Compound & Symmetry & Case & Functional & Result \\
\hline
monoclinic AgCuHgZnBr6 & C2 & - & r2SCANh & E_f -0.7 eV/atom \\
HfTaGeAs3 & Pmm2 & - & GGA-PBEsol & cell volume per atom 18 A^3/atom \\
orthorhombic CoAlSi & Aea2 & - & r²SCAN & magnetic moment 0.0 μB per atom \\
cubic PtS2 (platinum disulfide) & Fd-3m & (111) surface & r²SCAN & ionization potential (IP) 5.5 eV \\
HfTi3O8 & P-4m2 & temperature: 300 & r2SCAN+U & lattice thermal conductivity along the c axis at 300 K (BTE, r2SCAN+U) 1.60 W m-1 K-1 \\
Tl2Ti2O7 & P21/c & - & r²SCAN & modulus of elasticity in shear 64 GPa; E 168 GPa \\
hexagonal CsBr2Cl (cesium dibromochloride) & P6_3/mmc & - & HSE06+D3 & magnetic moment 0.0 μB per atom \\
MgAl4Te7 & C2 & (110) surface & r²SCAN & E_surf 0.4 J/m2 \\
rhombohedral TiFe5Si4 & R-3m & (10-17) surface, no spin & r²SCAN & E_surf 2.6 J/m2 \\
Ta2VMn3 & P-3m1 & - & r²SCAN & magnetic moment 0.0 μB per atom \\
tetragonal ordered SnTe0.8Se0.2 & I4/m & (001) surface & r2SCAN+rVV10 & E_surf 0.3 J/m2 \\
HfSe & P-6m2 & - & r²SCAN & density ρ 11.06 g cm⁻³; E_compound − E_competing phases -61 meV atom⁻¹; atomisation energy per atom 5.78 eV/atom; density of states at the Fermi level 0.06 per eV per atom \\
monoclinic Tl2La4Ag4Te9 & C2/m & - & HSE & calculated minimum direct energy gap 1.69 eV \\
tetragonal La3Ga2Al3O12 & I4_1/acd & - & r²SCAN & modulus of elasticity in shear 89 GPa; E 227 GPa \\
rhombohedral MgAl3 & R-3m & - & r²SCAN & cell volume per atom 17 A^3/atom \\
kesterite copper zinc germanium sulfide & I-4 & - & derived from AMSET without the carriers' screening of phonons (r2SCAN's bands fitted to HSE06's, with spin-orbit coupling), and from the phonons' Boltzmann equation (r2SCAN) & maximum p-type thermoelectric figure of merit at 600 K (κ_L scaled from 300 K) 0.37 \\